Simulation summary

Formula & Space group & System & Functional & Remark & Result \\
\hline
Zr₂NiAs₂ & #194 & r2SCAN-optimized geometry & GGA-PBEsol & - & areal ballistic conductance for transport normal to the (0001) plane 0.166 ×10¹⁵ S/m²; areal ballistic conductance for transport normal to the (101̄0) plane 0.161 ×10¹⁵ S/m²; areal ballistic conductance for transport normal to the (112̄0) plane 0.159 ×10¹⁵ S/m²; areal ballistic conductance for transport normal to the (101̄1) plane 0.162 ×10¹⁵ S/m² \\
P replacing Si at a (110) twin boundary in NiSi (MnP-type) & - & with 1.47 solute atoms per square nanometre & PBEsol + Landauer transport & the same calculation in r2SCAN missed its lab check on pure metals' clean boundaries; may not be converged & solute-induced increase in specific grain boundary resistance -0.010 fΩ m²; areal resistance 1.14 fΩ m²; average electron reflection coefficient 41.3 %; Landauer conductance per unit area 0.3624 ×10¹⁵ S/m² \\
amorphous oxide with a metal composition of In:Ga:Zn = 1:3:2 & - & O atom (bonded to 1 In and 2 Ga; to 1 In and 3 Ga without the defect; 3.60 Å from the defect) at interstitial H (charge +1; as a hydroxyl; nearest metals Zn at 2.4 Å, Ga at 2.4 Å, In at 2.7 Å, Zn at 3.1 Å and In at 3.1 Å) & HSE06 on r2SCAN geometries & such values missed their lab check; a learned potential made the glass & ¹⁷O quadrupole coupling constant (C_Q) 4.38 MHz \\
melt-quenched amorphous InGaZnO₄ (quench rate 3 K/ps) & - & Zn atom (with a share of the trapped electrons; neighbours O at 1.95, 1.95 and 2.04 Å; nearest metal Zn at 2.51 Å; 1.44 Å from the defect) at an O vacancy (charge 0; the missing O was bonded to 1 In, 1 Ga and 2 Zn; nearest metals Zn at 1.4 Å, Zn at 1.7 Å, In at 2.3 Å, Ga at 2.7 Å and Ga at 3.1 Å) & LAK on r2SCAN geometries & such values missed their lab check; a learned potential made the glass; includes a lasting rearrangement of the glass & ⁶⁷Zn C_Q 18.2 MHz; η (EFG) 0.60 \\